monoclinic PtRhSe₄ in C2/m, #12 | r2SCAN+rVV10 | bare plasma frequency ω_pl: 3.79 eV | root-mean-square Fermi velocity: 6.75 ×10⁵ m/s | ρ·λ: 24.2 ×10⁻¹⁶ Ω m² | minimum plasma energy ħω_p: 2.98 eV | largest principal value of ω_p: 4.23 eV | ρλ product along the best axis: 19.0 ×10⁻¹⁶ Ω m²
tetragonal Ti₅WAl₄ in P4/mmm, #123 | r²SCAN | bare plasma frequency ω_pl: 2.41 eV | root-mean-square Fermi velocity: 2.59 ×10⁵ m/s | ρ·λ: 24.5 ×10⁻¹⁶ Ω m² | minimum plasma energy ħω_p: 0.55 eV | largest principal value of ω_p: 2.92 eV | ρλ product along the best axis: 16.8 ×10⁻¹⁶ Ω m²
V7Co in I4/mmm | r²SCAN | bare plasma frequency ω_pl: 4.58 eV | root-mean-square Fermi velocity: 3.38 ×10⁵ m/s | ρ·λ: 8.88 ×10⁻¹⁶ Ω m² | minimum plasma energy ħω_p: 3.46 eV | largest principal value of ω_p: 5.04 eV | ρλ product along the best axis: 7.35 ×10⁻¹⁶ Ω m²
hexagonal ZrCuAuAl in P6₃mc, #186 | r²SCAN | bare plasma frequency ω_pl: 3.44 eV | root-mean-square Fermi velocity: 4.09 ×10⁵ m/s | ρ·λ: 18.6 ×10⁻¹⁶ Ω m² | minimum plasma energy ħω_p: 3.00 eV | largest principal value of ω_p: 3.65 eV | ρλ product along the best axis: 18.2 ×10⁻¹⁶ Ω m²
tetragonal SrCaLa₂Ir in P4/mmm, #123 | r²SCAN | bare plasma frequency ω_pl: 2.53 eV | root-mean-square Fermi velocity: 3.91 ×10⁵ m/s | ρ·λ: 31.9 ×10⁻¹⁶ Ω m² | minimum plasma energy ħω_p: 2.15 eV | largest principal value of ω_p: 2.70 eV | ρλ product along the best axis: 28.4 ×10⁻¹⁶ Ω m²
tetragonal ZrNiPt₂ in P4/mmm, #123 | r²SCAN | bare plasma frequency ω_pl: 2.50 eV | root-mean-square Fermi velocity: 4.59 ×10⁵ m/s | ρ·λ: 51.9 ×10⁻¹⁶ Ω m² | minimum plasma energy ħω_p: 2.46 eV | largest principal value of ω_p: 2.58 eV | ρλ product along the best axis: 45.8 ×10⁻¹⁶ Ω m²
tetragonal Sc₅RhAl₄ in P4/mmm, #123 | r²SCAN | bare plasma frequency ω_pl: 3.41 eV | root-mean-square Fermi velocity: 4.47 ×10⁵ m/s | ρ·λ: 20.2 ×10⁻¹⁶ Ω m² | minimum plasma energy ħω_p: 2.62 eV | largest principal value of ω_p: 3.75 eV | ρλ product along the best axis: 16.8 ×10⁻¹⁶ Ω m²
tetragonal BaCa₃Zn₄ in P4/mmm, #123 | r²SCAN | bare plasma frequency ω_pl: 4.36 eV | root-mean-square Fermi velocity: 5.30 ×10⁵ m/s | ρ·λ: 14.7 ×10⁻¹⁶ Ω m² | minimum plasma energy ħω_p: 4.24 eV | largest principal value of ω_p: 4.43 eV | ρλ product along the best axis: 14.2 ×10⁻¹⁶ Ω m²
orthorhombic NaRh₂O₄ in Pnma, #62 | r²SCAN | bare plasma frequency ω_pl: 0.40 eV | root-mean-square Fermi velocity: 0.75 ×10⁵ m/s | ρ·λ: 267 ×10⁻¹⁶ Ω m² | minimum plasma energy ħω_p: 0.33 eV | largest principal value of ω_p: 0.43 eV | ρλ product along the best axis: 235 ×10⁻¹⁶ Ω m²
orthorhombic Zr₆IrPd₅ in Immm, #71 | r²SCAN | bare plasma frequency ω_pl: 4.03 eV | root-mean-square Fermi velocity: 3.49 ×10⁵ m/s | ρ·λ: 11.5 ×10⁻¹⁶ Ω m² | minimum plasma energy ħω_p: 3.27 eV | largest principal value of ω_p: 4.60 eV | ρλ product along the best axis: 8.71 ×10⁻¹⁶ Ω m²
monoclinic SnSbTe₄ in C2/m, #12 | r2SCAN+rVV10 | bare plasma frequency ω_pl: 5.60 eV | root-mean-square Fermi velocity: 8.61 ×10⁵ m/s | ρ·λ: 14.2 ×10⁻¹⁶ Ω m² | minimum plasma energy ħω_p: 2.51 eV | largest principal value of ω_p: 6.84 eV | ρλ product along the best axis: 9.99 ×10⁻¹⁶ Ω m²
trigonal Ni₂ZnAl₂ in P3̄m1, #164 | r²SCAN | bare plasma frequency ω_pl: 6.11 eV | root-mean-square Fermi velocity: 7.10 ×10⁵ m/s | ρ·λ: 9.57 ×10⁻¹⁶ Ω m² | minimum plasma energy ħω_p: 5.39 eV | largest principal value of ω_p: 6.44 eV | ρλ product along the best axis: 8.59 ×10⁻¹⁶ Ω m²